First-principles data

[r2SCAN+rVV10] Li2TcI6 (C2/m): energy of formation = -0.69 eV per atom
[r2SCAN+U] brownmillerite-type Sr2Fe2O5 (Ima2, #46): largest atomic moment = 3.89 μB, magnetisation = 0.00 T, lead of parallel spins over the best other order = -238.4 meV per magnetic atom [experimental value: Sr2Fe2O5 (Pnma): ordered moment = 4.5 μB (for Fe, 77 K)]